DFT results

r²SCAN+rVV10 run on KHC2O (space group No. 1) finished: formation energy = -0.84 eV atom⁻¹
r²SCAN run on Li17Zn15N16 (101) (space group No. 35) finished: surface energy per unit area = 0.95 J/m2